Calculated properties

When TlGaO₂ (space group R32) is calculated with r²SCAN+rVV10, the bulk modulus B is 76 GPa.

When MgAlRhO4 (space group Imma) (temperature: 300, grain: 20) is calculated with Boltzmann equation in PET-MAD, on a structure that the potential relaxed and DFT didn't, the direction-averaged lattice thermal conductivity at 300 K from the phonon BTE with a machine-learning interatomic potential is 51.57 W m-1 K-1, the phonon thermal conductivity in the direction of highest conductivity at 300 K from Boltzmann transport calculations with an ML potential is 62.16 W m-1 K-1, the Boltzmann-transport lattice thermal conductivity κl along the poorest-conducting direction at 300 K from a machine-learned force field is 43.65 W m-1 K-1, the κL,max/κL,min at 300 K (MLIP, BTE) is 1.42, the isotopically pure mean κL at 300 K (MLIP, BTE) is 52.33 W m-1 K-1 and the avg. phonon linewidth/frequency (300 K, BTE, ML potential) is 0.45 %.

When Tl2Ge2Te3 (space group C2/c) is calculated with r²SCAN+rVV10, the magnetization M is 0.00 μB per atom.

We ran G0W0 from r²SCAN, before the exciton on (S2)(AsCl3) (space group P-1) and found that its computed Eg (G0W0, no excitonic correction) is 2.63 eV.